{"compound": "amorphous oxide of In and Zn in the atomic ratio 1:1", "system": "O atom (neighbours Zn at 1.95 Å (which has 4 O), Zn at 1.99 Å (4 O), In at 2.11 Å (5 O), Zn at 2.21 Å (5 O); 3.24 Å from the defect) at an O vacancy holding one H (charge -1; as H on metal; the missing O was bonded to 1 In and 2 Zn; nearest metals Zn at 1.8 Å, In at 2.4 Å, Zn at 2.4 Å, In at 3.4 Å and Zn at 3.7 Å)", "method": "HSE06 ΔSCF on r2SCAN geometries", "remark": "not checked against measurements; a learned potential made the glass; it may ionize in a larger cell; metals trap two of the electrons, and in HSE06 such forms are almost never as stable as charge +1; without the cell's charged background, about 0.2 eV higher per unit of positive charge", "XPS chemical shift ΔE_b of the O 1s level relative to its mean in the defect-free film [eV]": -0.36}
{"compound": "hydroxylated (0001) surface of hexagonal La2O3 with 10.0 OH groups per nm²", "system": "surface O atom (bonded to H and 2 La, and to Zn of the adsorbate; level with the adsorbate-free surface's top heavy atom; one of 3 alike) beside the adsorbed product of the step O-H* + ZnEt2 → O-ZnEt* + C2H6, adsorption density 0.83 nm⁻²", "method": "HSE06 ΔSCF on r2SCAN+rVV10 geometries", "remark": "its lab check passed, but had no case like this; one of several forms of this termination; the surface is metastable, as it has a lower form; the substrate's O line converged slowly; the product may have lower forms; a little less sure, as it converged slowly", "O 1s binding energy shift relative to the substrate peak [eV]": 2.91}
{"compound": "clean m-HfO2(001)", "system": "O atom (in C6H15O3Si; bonded to C and Si, and to Hf of the surface; O-C 1.49 Å, O-Si 1.70 Å, O-surface Hf 2.26 Å) of reacted Si(OEt)4 (split into C6H15O3Si (on Hf and O) and C2H5O (on Hf)), adsorption density 0.95 nm⁻²", "method": "PBEsol ΔSCF on r2SCAN+rVV10 geometries", "remark": "not checked against measurements; the surface is metastable, as it has a lower form; other products may be lower", "O 1s binding energy shift vs. O bound to C and Si in gaseous Si(OEt)4 [eV]": 1.77}
{"compound": "SiO2 on (001) silicon", "system": "O atom (bonded to 1 H at 1.00 Å and 1 Si at 1.59 Å with an angle of 117°; 3.3 Å from the defect's centre; 4.0 Å into the amorphous SiO2 from the interface) at a Si dangling bond (backed by three O) with added S (charge -1; 2.9 Å into the amorphous SiO2 from the interface) in a stack", "method": "r2SCAN ΔSCF on HSE06 geometries", "remark": "atoms' shifts narrowly missed their lab check; one small model of the interface", "O 1s binding energy shift relative to the average inside the defect-free amorphous SiO2 [eV]": -1.79}